Simulation summary

1. Sn4Cu2ZrHf (P4mm), neutral Cu_{i}, periodic cell with 32 atoms: DFT-PBEsol N(E) within ~0.4 eV of E_F 0.386 states/eV per atom
2. Cu4LaP3 (P4/mmm), As_{P} (4-fold site), 1/12 substitution: DFT (LDA) (remark: doubtful: it includes the strain energy of another functional's geometry) energy of substitution 0.3 eV
3. ReOF2 (C2/m): DFT-HSE06 (remark: doubtful: it includes the strain energy of another functional's geometry) formation enthalpy -1.8 eV atom⁻¹
4. CdK2Rb2P2(11-20) slab (R-3m), thickness t = 5.8 Å: DFT-HSE06 theoretical electronic band gap 0.9 eV
5. In2RhY6 (P-62m), neutral Xe_{i}, periodic cell with 27 atoms: DFT-PBEsol N(E) within ~0.4 eV of E_F 1.062 states/eV per atom
6. IrCo5V4Ti2 (Imm2): DFT-PBEsol average volume per atom 12 Å³/atom
7. Ni2La2GeSi (P4mm), neutral Ge_{Si}, vs. pure elements, 24 atoms/cell: DFT-HSE06 (remark: doubtful: it includes the strain energy of another functional's geometry) defect formation enthalpy ΔH_f 0.0 eV
8. ZnLiNaO2 (C2/m): SCAN+rVV10 (remark: doubtful: it includes the strain energy of another functional's geometry) formation enthalpy -1.8 eV atom⁻¹